1. a-SiO2 with an OH site density of 4.1 sites/nm², reaction RuCpEt(CO)2 → Ru(C5H5)Et(CO)* + CO (RuCpEt(CO)2 = dicarbonyl(cyclopentadienyl)(ethyl)ruthenium) at a full inhibitor layer of (dimethylamino)trimethylsilane (bound by SiMe3(NMe2) + H* → SiC3H9* + C2H7N; 2.8 per nm²), less one molecule per cell,, surface cell area 1.45 nm², p = 10 Pa: transition-state theory on r2SCAN+rVV10 (remark: not checked against measurements; one patch of a glass that a learned potential made; the slab has a lower form; with estimated vibrations) log10(ν / s⁻¹) of the reaction out of the adsorbed state at 250 °C 13.1, log10 of the surface reaction rate constant relative to the adsorbed state, k in s⁻¹, T = 250 °C -9.3
2. amorphous Si3N4 film surface with NH2 and NH site densities of 4.3 and 4.3 nm⁻², respectively, reaction RuO4 → RuO4* (in which the surface's Si-N bond parts) at a full inhibitor layer of acetic acid (bound by AcOH + NH2* → C2H3O2* + NH3; 4.3 per nm²), surface cell area 1.16 nm², p = 10 Pa: transition-state theory on r2SCAN+rVV10 (remark: not checked against measurements; from a constrained structure, not a true saddle; its edge-sharing tetrahedra may be unusually reactive; its electronic state is in doubt; one patch of a glass that a learned potential made; the slab has a lower form; with estimated vibrations) log10(ν / s⁻¹) of the reaction out of the adsorbed state at 250 °C 12.3, log10 of the surface reaction rate constant relative to the adsorbed state, k in s⁻¹, T = 250 °C -27.8